Cs2AgCl (R3m, rhombohedral); B3PW91; calculated band gap Eg: 2.33 eV
Ca2Pd2Mg (Immm, orthorhombic); r2SCAN+D3(BJ)-ATM; calculated band gap Eg: 0.00 eV
CdMg2STe2 (C222, orthorhombic); HSE06; calculated band gap Eg: 1.41 eV
FeZn2 (Cmcm, orthorhombic); LDA; calculated band gap Eg: 0.00 eV
YHCl2 (P63/mmc, hexagonal); PBEsol0; calculated band gap Eg: 5.86 eV
Sr2MnCdO2Se2 (Cm, monoclinic); HSE06; calculated band gap Eg: 2.58 eV
TaRhNi2 (I4/mmm, tetragonal); r2SCAN; calculated band gap Eg: 0.00 eV
NbNiGe (P-62m, hexagonal); r2SCAN; calculated band gap Eg: 0.00 eV
PtCo2Al (I-4m2, tetragonal); PBEsol; calculated band gap Eg: 0.00 eV
SrZrO2S (P4mm, tetragonal); HSE06; calculated band gap Eg: 4.20 eV
AsTaO4 (I41/a, tetragonal); GW (G0W0@HSE06); calculated band gap Eg: 3.14 eV
Cs5K3S2Se2 (Cm), +2.4% uniaxial strain along [100], other dimensions held; DD-RSH-CAM; calculated band gap Eg: 3.94 eV